Computed values

Within PBEsol on HSE06 geometries, a complex of Cl incorporated on the O sublattice and Ga incorporated on the Al sublattice in alpha-Al2O3 (R-3c) (charge 0, spin 1/2, about C1 symmetry, nucleus: Ga with 3 O at 1.90 to 2.03 Å and 1 Cl at 2.43 Å, part of the defect and with the most spin) (remark: this charge is never the stable one) is found to have a C_Q(⁶⁹Ga) of 39.7 MHz and a spin density integrated over the atom's Voronoi cell of 0.407 electrons.
Within PBEsol on HSE06 geometries, Tc on Ga's site in β-Ga2O3 (C2/m) (charge +3, spin 1/2, on the Ga site with 4 O at a mean 1.84 Å, about Cs symmetry, nucleus: Ga with 6 O at 1.91 to 2.20 Å, 3.49 Å from the atom with the most spin, mean of 2 alike) is found to have a C_Q(⁶⁹Ga) of 20.9 MHz and a spin density integrated over the atom's Voronoi cell of 0.001 electrons.